The (100) face of orthorhombic AgAl₃ [#59] (slab thickness = 7.3 Å) was studied in OFR2, where its E_vac − EF equals 4.04 eV.

Within PBEsol, As at the Se position in tetragonal Zn₃Se₂Te [#119] (1 out of 10) is found to have a computed max. energy gap near EF of 0.998 eV and a computed ε(lowest unoccupied) − ε(highest occupied) of 0.000 eV.

Within r2SCAN, In2PSb [P1] is found to have a lattice parameter a of 6.220 Å, a unit-cell parameter b of 7.599 Å and a unit-cell parameter c of 8.815 Å.

Within HSE12s, the (001) surface of CoCu8 [I4/mmm] (7.1 Å film) (remark: doubtful: it includes the strain energy of another functional's geometry) is found to have a surface energy σ of 1.31 J m-2.

Within PBEsol, the (101̄1) face of rhombohedral Co₄Cu [#166] (slab thickness = 4.2 Å) is found to have an E_vac − EF of 4.63 eV.

A neutral S vacancy (next to 2 In, 1 Mg and 1 Sn) in MgSnIn4S8 [R3m] (28-atom cell, from the pure elements) was studied in r2SCAN, where its ΔEf equals 1.99 eV.

Within GFN1-xTB (tight binding), monoclinic SnGe₁₃C₂ [#8] is found to have a DOS within ~0.4 eV of EF of 0.129 states/eV per atom.

Within PET-OMAD-S (machine-learned potential), the (100) face of tetragonal CaY₂As₂ [#127] (slab thickness = 3.9 Å) is found to have a surface energy σ of 1.26 J m-2.

Zr4N4TeSe [C2/m] was studied in PET-OMAD-S (machine-learned potential), where its bulk modulus equals 146 GPa.

AuSnInSe3 [Cmcm] was studied in GAM, where its directionally averaged hole effective mass (harmonic mean) equals 0.390 m₀.

Within HSE06, Cd substituting for Pt in Pt2B [P63/mmc] (1 in 16) (remark: doubtful: it includes the strain energy of another functional's geometry) is found to have a substitution energy of -0.04 eV.

The (100) face of tetragonal BaMg₂PtAu [#107] (slab thickness = 8.7 Å) was studied in PBEsol, where its surface energy σ equals 0.88 J m-2.